Simulation summary

We ran GFN1-xTB (tight binding) on ordered Sn0.5Ge0.5 (space group P63mc) and found that its total energy with respect to the F222 structure is 99.00 meV/atom.